DFT results

HISS predicts that ScGaZnO4 in R3m has a calculated minimum direct band gap of 5.150 eV.